First-principles data

Calculations on O interstitial near the amorphous HfO2/amorphous SiO2 interface (z = 0.3 Å into a-HfO2 (z = 0 at interface 2), nearest bonded atoms 2 O at q = +2, 1 Hf and 1 Si at q = -2, εF = ε_VBM of a-HfO2, μ set by molecular O2) with r2SCAN meta-GGA (remark: one site in one model; the defect moves or rebonds away from this site; not checked against measurements) yield a formation energy (q = -1) of 2.43 eV.
Calculations on Cp adsorbed on Ni/Si-terminated NiSi(111) precovered with 13.0 Si per nm² (1.16 nm² cell) with RPBE//rev-vdW-DF2 (remark: the same calculation in rev-vdW-DF2 missed its lab check on clean surfaces) yield a ΔE_form (ref. CH4(g) and H2(g)) of 6.79 eV and a weakening of adsorption relative to the clean surface (positive if weaker) of 0.86 eV.
Calculations on F_i in a-InGaZnO4 (site where it relaxes to a fluoride ion in charge state -1, d(F–Zn) = 1.96, 2.38 Å, d(F–In) = 2.11 Å, EF = E_CBM, μ_F = ½E(F2)) with HSE06 hybrid DFT (remark: a learned potential made the glass; not checked against measurements; one site in one model) yield a defect formation energy, q = -1 of -2.97 eV.
With HSE06 hybrid DFT, we obtain for interstitial O in amorphous In-Zn oxide (In:Zn = 1:1) (at a site where it rests at charge 0 as a peroxide ion, with O bonded to In at 2.19 Å, In at 2.23 Å, In at 2.30 Å, and O bonded to Zn at 1.99 Å, In at 2.27 Å, Fermi level at the conduction band minimum, against ½O2) (remark: a learned potential made the glass; not checked against measurements, and a related check on crystals missed; one site in one model; includes a lasting rearrangement of the glass) a defect formation energy, q = -2 of -0.43 eV.
With rev-vdW-DF2, we obtain for atomic O adsorbed on Sc/Si-terminated ScSi(010) (axes c < a < b) (remark: this method missed its lab check; the program warned about an electronic state) a ΔE_form (ref. H2O(g) and H2(g)) of -1.57 eV.
With r²SCAN+rVV10//rev-vdW-DF2, we obtain for SiHI on Ni-terminated delta-Ni2Si(100) (axes b < a < c) (remark: the same calculation in rev-vdW-DF2 missed its lab check) a reaction energy to form it from the gases SiH4, HI and H2 of -2.73 eV.
Calculations on CH2C(O)CHCC_ads on ruthenium (10-11) with rev-vdW-DF2 (remark: this method missed its lab check) yield a reaction energy to form it from the gases CH4, H2O and H2 of 4.28 eV.
Calculations on MoCl2* on N-precovered Mo(110), 7.1 N nm⁻² (supercell area of 1.12 nm²) with RPBE//rev-vdW-DF2 (remark: the same calculation in rev-vdW-DF2 missed its lab check on clean surfaces; the layer rearranges into a higher form than its reference, and a lower one may exist) yield a formation energy relative to Mo(s), HCl(g) and H2(g) of -1.37 eV and a weakening of adsorption relative to the clean surface (positive if weaker) of 0.82 eV.